(-111) surface of monoclinic HfO2, hydroxylated with 2.3 terminal and 2.3 bridging OH groups per nm², after exchange of OH for Br at 0.8 per nm², recoil ejection of Br from the surface, T = 0 K, cell area A = 1.31 nm², outward recoil ⊥ surface, outermost Br bound to 3 substrate Hf atoms; r2SCAN molecular dynamics (remark: not checked against measurements; it probably comes clear as an ion, and the cost of making it neutral is counted; from the kinematics of one elastic head-on hit from behind, so not a sputtering threshold); kinematic minimum of the He ion energy for producing the threshold recoil: 30.3 eV; kinematic minimum of the Ne ion energy for producing the threshold recoil: 8.55 eV; kinematic minimum of the Ar ion energy for producing the threshold recoil: 6.19 eV; kinematic minimum of the Kr ion energy for producing the threshold recoil: 5.51 eV; kinematic minimum of the Xe ion energy for producing the threshold recoil: 5.85 eV; threshold electron energy for knock-on ejection: 172 keV